Computed values

| crystal | symmetry | method | volume [Å³/atom] |
|---|---|---|---|
| tetragonal Sr2ScNbO6 | No. 123 | MACE-MPA-0 (machine-learned potential) | 13.8 |
| rhombohedral zinc silicon nitride (ZnSiN2) | No. 160 | DFT-PBEsol | 10.5 |